Within GFN1-xTB (tight binding), Si-site Ga in monoclinic GeSiC [C2/m, No. 12] (25% Ga doping) is found to have an electronic DOS in a window of about ±0.4 eV centered on the Fermi energy of 0.129 states/eV per atom.
Al-site Cd (site 1 of 3) in rhombohedral Ag2Al5 [R-3m, No. 166] (20% Cd doping) was studied in r2SCAN meta-GGA, where its electronic DOS in a window of about ±0.4 eV centered on the Fermi energy equals 0.315 states/eV per atom.
Within SCAN, tetragonal La8Sn5Pb [I-4, No. 82] is found to have an electronic DOS in a window of about ±0.4 eV centered on the Fermi energy of 0.551 states/eV per atom.
trigonal MgHg2N2 [P-3m1, No. 164] was studied in DFT (PBE), where its electronic DOS in a window of about ±0.4 eV centered on the Fermi energy equals 0.502 states/eV per atom.
A neutral In interstitial in InAlTe2 [R-3m] (28-atom cell) was studied in DFT (PBE), where its electronic DOS in a window of about ±0.4 eV centered on the Fermi energy equals 0.297 states/eV per atom.
Within DFT (PBE), Zn-site Cd in NaTl-type LiZn (1/16 substitution) is found to have an electronic DOS in a window of about ±0.4 eV centered on the Fermi energy of 0.323 states/eV per atom.
The neutral Si vacancy (next to 4 Ni) in orthorhombic CoNi3Si8 [Cmmm, No. 65] (calculated in a cell of 24 atoms) was studied in r2SCAN meta-GGA, where its electronic DOS in a window of about ±0.4 eV centered on the Fermi energy equals 0.243 states/eV per atom.
WRu2IrO8 [Cmmm] was studied in LAK, where its electronic DOS in a window of about ±0.4 eV centered on the Fermi energy equals 0.495 states/eV per atom.